Simulation summary

Y₆GeC₂S₃ (C2/m) by HSE06 -> computed band gap 0.00 eV
K₂Ru(SO₄)₂·6H₂O (P2₁/c) by HSE06 -> computed band gap 4.14 eV
Li2PuSnBr8 (P-1) by HSE06 -> computed band gap 0.91 eV
Ta₅Ga₁₃ (Cmmm) by r²SCAN -> computed band gap 0.00 eV
Rb₂U₃NbO₁₂ (C2/m) by HSE06 -> computed band gap 2.84 eV
C₄H₁₀BrNO (P2₁/c) by HSE06 -> computed band gap 6.19 eV
Ni2Pd5 (C2/c) by r²SCAN -> computed band gap 0.00 eV
C₁₀H₁₈Cl₃EuN₂O₅ (P1̄) by HSE06 -> computed band gap 2.05 eV
Ca₂YCu₉ (R3̄m) by r²SCAN -> computed band gap 0.00 eV
Tm₃Au₃Sb₄ (I4̄3d) by HSE06 (remark: 4f levels left out) -> computed band gap 0.97 eV
SrCa2WO6 (R-3) by HSE06 -> computed band gap 4.75 eV
AgGaCr₂O₈ (P3̄) by HSE06 -> computed band gap 3.10 eV
Li₃Y₃NpTe₈ (R3̄m) by HSE06 -> computed band gap 1.42 eV
antifluorite dicalcium germanide by HSE06 -> computed band gap 1.03 eV
C₉H₁₁NO₃S (P1̄) by HSE06 -> computed band gap 3.23 eV
Am(BF₄)₂ (C2/m) by HSE06 -> computed band gap 3.34 eV
strontium hafnium sulfide (P2₁/m) by HSE06 -> computed band gap 1.82 eV
CuInI₃Br (P1) by HSE06 -> computed band gap 2.45 eV
C₅H₉NO₆P₂S (P1̄) by HSE06 -> computed band gap 4.83 eV
C₉H₁₉Br₂N₃O₅Pt (P1̄) by r²SCAN+rVV10 -> computed band gap 2.41 eV
C13H13BrO3 (Cc) by HSE06 -> computed band gap 4.98 eV
Sc6AgIn3 (P21/m) by r²SCAN -> computed band gap 0.00 eV
In₅S₅Br (Pmn2₁) by r²SCAN -> computed band gap 1.37 eV
silicon ditelluride (I4̄2d) by GW (G₀W₀@r²SCAN) -> computed band gap 1.90 eV